DFT results

- cubic RuAl (space group Pm-3m, No. 221), substitutional Ti impurity at the Al site (Ti(Al)), CsCl type structure, 108-site supercell: r2SCAN meta-GGA μ(Ti) 0.00 μB